Computed values

LDA run on ordered Ba₀.₅Sr₀.₅RuO₃ in Fm3̄m (remark: doubtful: it includes the strain energy of another functional's geometry) finished: formation energy = -2.18 eV per atom
vdW-DF2 run on HgPbTe₂ in P4/mmm finished: formation energy = -0.22 eV per atom
PBE run on Fe3Co2Pd in P-3m1 finished: formation energy = 0.04 eV per atom
PBEsol run on ordered HgSe₀.₂₅S₀.₂₅Te₀.₅ in P4/mmm finished: formation energy = -0.03 eV per atom
LDA run on Pb₂CdSe₃ in P3̄m1 finished: formation energy = -0.49 eV per atom
r2SCAN run on Pt₃Sn₇ in Im3̄m finished: formation energy = -0.25 eV per atom
PBE run on kagome LuMn₆Sn₆ finished: formation energy = -0.12 eV per atom
PBE+U run on CrFeTeO₆ in P4₂nm finished: formation energy = -1.83 eV per atom
PBE+D3(BJ) run on ordered In₀.₅Ga₀.₅P₀.₅As₀.₅ in R3m finished: formation energy = -0.25 eV per atom
PBE run on CuInTe₂, 2D form finished: formation energy = -0.14 eV per atom
PBEsol run on Fe₂Au₃Ni₃ in Pmmm finished: formation energy = 0.12 eV per atom
PBE run on ZnCuIn₄O₈ in F4̄3m finished: formation energy = -1.32 eV per atom